At the B2GP-PLYP-D3(BJ)//ωB97X-D3(BJ) level, the gas-phase ion-pair formation e⁻ + SnCl2(OMe2) → SnCl(OMe2)⁺ + Cl⁻ + e⁻ (remark: not checked against measurements) shows a thermodynamic threshold (T = 0 K) of 6.57 eV. At the ωB97M-V//ωB97X-D3(BJ) level, the reaction RuI2(CO)4(g) + e⁻ → RuI(CO)4⁺(g) + I⁻(g) + e⁻ (remark: not checked against measurements) shows a thermodynamic threshold (T = 0 K) of 6.69 eV.